First-principles data

formula  space group  method  result
rubidium copper mercury chloride RbCu2HgCl6  P-1, No. 2  r²SCAN+U+rVV10  average Bader volume of Rb 27.6 Å^3; average Bader volume of Cu 12.4 Å^3; average Bader volume of Hg 23.6 Å^3; average Bader volume of Cl 28.3 Å^3
C17H17BrO4  P-1, No. 2  r²SCAN+rVV10  average Bader volume of C 9.7 Å^3; average Bader volume of H 6.6 Å^3; average Bader volume of O 15.4 Å^3; average Bader volume of Br 36.4 Å^3
C6H3Cl2OTl  C2, No. 5  r²SCAN+rVV10  average Bader volume of Tl 32.4 Å^3; average Bader volume of H 6.6 Å^3; average Bader volume of C 10.3 Å^3; average Bader volume of O 14.2 Å^3; average Bader volume of Cl 29.2 Å^3
Pd2In2Al  P-3m1  r2SCAN meta-GGA  average Bader volume of Pd 21.6 Å^3; average Bader volume of In 19.9 Å^3; average Bader volume of Al 9.3 Å^3
francium uranium selenide Fr2USe4  I4/mmm, No. 139  r²SCAN+rVV10  average Bader volume of Fr 44.2 Å^3; average Bader volume of U 18.7 Å^3; average Bader volume of Se 38.1 Å^3
CaIr intermetallic  P6_3/mmc, No. 194  r2SCAN meta-GGA  average Bader volume of Ca 14.6 Å^3; average Bader volume of Ir 33.8 Å^3
mercury chromium oxide Hg6Cr2O9  P2_12_12_1, No. 19  r²SCAN+U  average Bader volume of Hg 25.0 Å^3; average Bader volume of Cr 7.3 Å^3; average Bader volume of O 15.5 Å^3
GST-415  Immm, No. 71  r²SCAN+rVV10  average Bader volume of Ge 20.5 Å^3; average Bader volume of Sb 26.5 Å^3; average Bader volume of Te 32.3 Å^3
rubidium zinc nickel fluoride Rb2ZnNiF6  Fm-3m, No. 225  r²SCAN+U  average Bader volume of Rb 21.2 Å^3; average Bader volume of Zn 8.5 Å^3; average Bader volume of Ni 8.8 Å^3; average Bader volume of F 12.9 Å^3
Tl2SeCl6  Fm-3m, No. 225  r²SCAN+rVV10  average Bader volume of Tl 29.5 Å^3; average Bader volume of Se 13.2 Å^3; average Bader volume of Cl 26.9 Å^3
vanadium ruthenium phosphide VRuP2  Pmc2_1, No. 26  r2SCAN meta-GGA  average Bader volume of V 9.3 Å^3; average Bader volume of Ru 14.1 Å^3; average Bader volume of P 15.2 Å^3
LaNbPt2Sn2 intermetallic  Pmn2_1, No. 31  r2SCAN meta-GGA  average Bader volume of La 22.0 Å^3; average Bader volume of Nb 15.9 Å^3; average Bader volume of Pt 26.7 Å^3; average Bader volume of Sn 24.8 Å^3